| Crystal | System | Method | Remark | Surface formation energy (mean of both faces, relative to the crystal and free NH3 and H2O at 0 K) [J/m²] | E$_{rel}$ w.r.t. bulk monoclinic P21/c, NH$_{3}$(g) and H$_{2}$O(g) at 0 K [meV per cation] |
|---|---|---|---|---|---|
| a free-standing (111) film of 5 cation layers cut from non-polar orthorhombic (Pbcn) Hf0.5Zr0.5O2 | indexed on a 4.9 × 5.7 × 5.2 Å cell, Hf and Zr in alternate planes, with 2 × (O replaced by NH) on each face per 48 Å² cell | LDA on r2SCAN+rVV10 geometries | not checked against measurements; it may have no barrier to the lower form; only metastable | 2.3 | 874.5 |